1. Si (Fd-3m) with Tl on 1.56% of the Si sites (7.7×10²⁰ cm⁻³), periodic array of neutral dopants, at the undoped r2SCAN lattice, no spin-orbit coupling: HSE06 on r2SCAN geometries (remark: not checked against measurements) depth of EF below the valence-band edge for rigid undoped-host bands with the same hole count 0.254 eV, density of states at EF with the host bands unperturbed and EF shifted to give the same hole concentration 4.7e+21 per eV per cm³
2. the gas-phase dissociative electron attachment e⁻ + Mo(dmae)2 → Mo(dmae) + dmae⁻, dmae: 2-dimethylaminoethoxo: PBE0-D3(BJ)//ωB97X-D3(BJ) (remark: not checked against measurements; a ground state's spin is unsure) thermochemical onset at 0 K 3.30 eV
3. H_i close to the Si(110)–SiO2 boundary, depth 1.5 Å in Si (interface 1), bonded to 2 Si in charge state +1 and to 1 Si in charge state -1: HISS (remark: one site in one model; one charge is only metastable; the same calculation in HSE06 missed its lab check) energy of the +1/0 charge transition level above the valence-band maximum of silicon 1.52 eV
4. InGaZnO4 (amorphous, low density, 5.53 g/cm³), In atom (bonded to 4 O and 1 H; to 5 O without the defect; 1.86 Å from the defect) at interstitial H (charge -1; as H on metal; nearest metals Zn at 1.7 Å, In at 1.9 Å, Zn at 3.0 Å, Ga at 3.3 Å and Ga at 3.5 Å): HSE06 on r2SCAN geometries (remark: such values missed their lab check, which had only other elements; a learned potential made the glass; usually not the lowest form at this charge) quadrupole coupling constant C_Q of ¹¹⁵In 155 MHz